First-principles data

We ran TM on Sb substituting for Ti in FeB-type TiSi (Pnma) (1 in 16) (remark: doubtful: it includes the strain energy of another functional's geometry) and found that its substitution energy E_sub is 4.7 eV.
We ran PET-OMat-S (machine-learned potential) on Sr_K (site 1 of 2) in rhombohedral AsCl₆K₂Tl (No. 146) (1 of 6 replaced) and found that its substitution energy E_sub is -1.2 eV.
We ran DFT (LDA) on P substituting for N (2-fold site) in KN2O2SF5 (P21/m) (1 in 8) and found that its substitution energy E_sub is 0.6 eV.
When Ti_Sn in monoclinic HfS₄Sn (No. 12) (1 of 6 replaced) is calculated with r2SCAN+D3(BJ), the substitution energy E_sub is -3.0 eV.